DFT results

According to r2SCAN-L, Au3Ag2 (C2/m) (at 4 GPa) has a density of states within about 0.2 eV of the Fermi level of 0.254 states/eV per atom.
At the DFT (PBEsol) level, Au4HfMn (C2/m) shows a density of states within about 0.2 eV of the Fermi level of 0.379 states/eV per atom, a spin polarisation near the Fermi level of 32.20 % and a largest spin moment on one atom of 4.018 μB.
According to vdW-DF-cx, Ta4NbN5 (P-6m2) has a density of states within about 0.2 eV of the Fermi level of 0.040 states/eV per atom.
According to mBEEF, inverse perovskite InNSc3 (-1% uniaxial strain parallel to [111]) has a density of states within about 0.2 eV of the Fermi level of 0.489 states/eV per atom, an energy relative to the unstrained cell of 1.407 meV/atom and a uniaxial stress, positive in tension of -2.132 GPa.
At the DFT-LDA level, GeTi (P-6m2) shows a density of states within about 0.2 eV of the Fermi level of 0.956 states/eV per atom, a spin polarisation near the Fermi level of 23.69 % and a largest spin moment on one atom of 0.714 μB.
At the DFT (PBEsol) level, PdTa3 (Cmmm) shows a density of states within about 0.2 eV of the Fermi level of 0.929 states/eV per atom, a mean Fermi velocity of 4.151 10⁵ m/s, a shear modulus (Hill average) of 66.49 GPa, a Young's modulus (Hill average) of 180.7 GPa, a Drude plasma energy (mean over directions) of 5.797 eV and a resistivity times mean free path, ρλ (mean over directions) of 7.894 10⁻¹⁶ Ω m².
According to WC, Ti3NbCu2 (P4/mmm) (on the lattice of Ti3NbPd2) has a density of states within about 0.2 eV of the Fermi level of 1.365 states/eV per atom, a spin polarisation near the Fermi level of 4.93 % and a largest spin moment on one atom of 0.517 μB.
At the r2SCAN meta-GGA level, MgNScZr2 (P4/mmm) shows a density of states within about 0.2 eV of the Fermi level of 0.444 states/eV per atom, a Drude plasma energy (mean over directions) of 3.765 eV, a Drude plasma energy (in the basal plane) of 3.718 eV, a Drude plasma energy (along c) of 3.857 eV, a resistivity times mean free path, ρλ (mean over directions) of 16.72 10⁻¹⁶ Ω m² and a resistivity times mean free path, ρλ (in the basal plane) of 17.20 10⁻¹⁶ Ω m².
At the HSE06 hybrid DFT level, Cu7Ga (Fm-3m) (same cell size and shape as Cu7Si) (remark: doubtful: the k-mesh, or the interpolation on it, may be too coarse) shows a density of states within about 0.2 eV of the Fermi level of 0.164 states/eV per atom.
According to vdW-DF-cx, FeMnNb4Ta4 (Cmmm) has a density of states within about 0.2 eV of the Fermi level of 0.786 states/eV per atom.
According to DFT-LDA, Ge2PdRhSr (I-4m2) (same cell size and shape as CaPdRhGe2) has a density of states within about 0.2 eV of the Fermi level of 0.609 states/eV per atom.
According to HSE03, BaGeP (P-6m2) has a density of states within about 0.2 eV of the Fermi level of 0.386 states/eV per atom and a mean Fermi velocity of 7.299 10⁵ m/s.
According to BEEF-vdW, C2Y3 (R-3m) has a density of states within about 0.2 eV of the Fermi level of 0.337 states/eV per atom.
At the vdW-DF3-opt1 level, Se5TeTi3 (P31m) shows a density of states within about 0.2 eV of the Fermi level of 0.363 states/eV per atom.
According to DFT (PBEsol), Cu2Ga2MgSr (P-3m1) has a density of states within about 0.2 eV of the Fermi level of 0.391 states/eV per atom, a Drude plasma energy (mean over directions) of 5.332 eV, a Drude plasma energy (in the basal plane) of 6.367 eV, a Drude plasma energy (along c) of 2.058 eV, a resistivity times mean free path, ρλ (mean over directions) of 13.39 10⁻¹⁶ Ω m² and a resistivity times mean free path, ρλ (in the basal plane) of 9.669 10⁻¹⁶ Ω m².
According to HSE03+SOC, AgZn3 (I4/mmm) has a density of states within about 0.2 eV of the Fermi level of 0.284 states/eV per atom.
According to DFT (PBEsol), Au3In2Mg (P-3m1) (same cell size and shape as MgRh3In2) has a density of states within about 0.2 eV of the Fermi level of 0.278 states/eV per atom, a Drude plasma energy (mean over directions) of 8.075 eV, a Drude plasma energy (in the basal plane) of 8.103 eV, a Drude plasma energy (along c) of 8.018 eV, a resistivity times mean free path, ρλ (mean over directions) of 9.671 10⁻¹⁶ Ω m² and a resistivity times mean free path, ρλ (in the basal plane) of 9.549 10⁻¹⁶ Ω m².
According to rev-vdW-DF2, TaTiRu3 (Cmcm) has a density of states within about 0.2 eV of the Fermi level of 0.473 states/eV per atom.
At the rVV10 level, Ir2Mg3Rh (P4/mmm) shows a density of states within about 0.2 eV of the Fermi level of 0.789 states/eV per atom.
At the optB88-vdW level, SnTa2 (I4/mmm) shows a density of states within about 0.2 eV of the Fermi level of 0.443 states/eV per atom and a mean Fermi velocity of 5.005 10⁵ m/s.
According to BLYP, Hf4Pd (I4/mmm) (same cell size and shape as Ti4Pd) has a density of states within about 0.2 eV of the Fermi level of 0.785 states/eV per atom.
At the MS1 level, Mg2Si2Y (I4/mmm) shows a density of states within about 0.2 eV of the Fermi level of 0.422 states/eV per atom.
At the r2SCAN meta-GGA level, AgBTi (Cmcm) (+2.4% (100) biaxial strain, out-of-plane dimension fixed) shows a density of states within about 0.2 eV of the Fermi level of 0.439 states/eV per atom, an energy relative to the unstrained cell of 15.81 meV/atom and a mean in-plane stress, positive in tension of 7.741 GPa.
According to r2SCAN meta-GGA, C4Nb2SiTi (P3m1) (sheared by +1.5% between the [1-100] and [0001] axes) has a density of states within about 0.2 eV of the Fermi level of 0.443 states/eV per atom, an energy relative to the unstrained cell of 0.520 meV/atom and a shear stress of 0.900 GPa.